Simulation summary

Task: estimate the DFT-HSE06 result for Sn3Pb3O8 (space group Pm) (remark: doubtful: it includes the strain energy of another functional's geometry).
Answer: Pb3O4–Sn3O4 mixing energy (Pbam endmembers as reference) 177.6 meV atom⁻¹